DFT results

Task: estimate the r²SCAN+rVV10 result for diphosphorus trisulfide [P21/c].
Answer: conduction-band effective mass 1.80 mₑ

Task: estimate the r²SCAN+rVV10 result for CdPaI2F6 [Cmmm].
Answer: formation enthalpy -2.83 eV per atom

Task: estimate the r2SCAN result for Pr2SiO4(CN2) [P-1].
Answer: EFG Vzz (Si) -2.79 ×10²¹ V/m², silicon electric field gradient (EFG) asymmetry parameter 0.41, EFG Vzz (C) -4.19 ×10²¹ V/m² and carbon electric field gradient (EFG) asymmetry parameter 0.08

Q: What does r2SCAN give for Sc3Ni [Immm]?
A: The Sc 3d projected DOS at the Fermi level (states/eV per Sc atom) is 0.94 and the Ni 3d projected DOS at the Fermi level (states/eV per Ni atom) is 0.44.

Task: estimate the r2SCAN result for Sc3ZnIn [Cmcm].
Answer: spontaneous magnetization 0.21 T and spin polarization of the density of states at the Fermi level 9 %

Task: estimate the r²SCAN+rVV10 result for C9H7NaO7 [P-1].
Answer: E_above_hull 132 meV per atom, E_coh per atom 5.21 eV per atom and calculated density 1.81 g/cm³

Task: estimate the r²SCAN+rVV10 result for Ba3Th2HfAs6 [C2/m].
Answer: absolute value of the nuclear quadrupole coupling constant of hafnium 47.6 MHz and highest Hf NQR frequency 10.2 MHz

Task: estimate the r2SCAN result for LaMgAg2Al2 [P-3m1].
Answer: ε1 at 633 nm 0.39 and imaginary part of the dielectric constant at a wavelength of 633 nm 14

Q: What does r2SCAN give for La2RhIn [Cmcm]?
A: The worst-axis resistivity scaling figure of merit ρ0 × λ is 47.7 ×10⁻¹⁶ Ω m².

Task: estimate the r2SCAN result for CaLa2HfO6 [R3].
Answer: splitting of the top two valence bands 0.05 eV

Q: What does HSE06 give for Li2MnVF6 [R3]?
A: The computed Eg (direct) is 3.87 eV.

Q: What does r2SCAN give for Mg13Au2 [P-1]?
A: The density of electronic states at εF is 0.35 per eV per atom.